- WSe2 (C2/m): rev-vdW-DF2 total magnetic moment per atom 0.00 μ_B/atom
- Ga2Ir3Y (P6mm, No. 183): r²SCAN total magnetic moment per atom 0.00 μ_B/atom